compound  space group  case  method  remark  result
clean m-HfO2(-111)  -  Hf atom (bonded to 3 N and 5 C, and to 2 O of the surface) of intact adsorbed HfCp(NMe2)3, surface coverage 0.76 nm⁻²  PBEsol ΔSCF on r2SCAN+rVV10 geometries  its lab check passed, but had no case like this; less sure for a transition metal in a compound  Hf 4f7/2 binding energy shift relative to the substrate peak -0.39 eV
carbon  Fd-3m, No. 227  divacancy (V2) (V_C–V_C), lowest formation energy configuration for each q  DD-r2SCAN  the spin is unsure  lowest eigenvalue of the elastic dipole tensor in charge state -1, with the Fermi level at the VBM (positive for lattice expansion) -4.1 eV; intermediate principal component of the defect elastic dipole in charge state -1, Fermi energy at the valence-band maximum, positive for a defect that expands the host -0.8 eV; maximum principal elastic dipole, charge -1, E_F − E_VBM = 0 (positive for expansion) 5.4 eV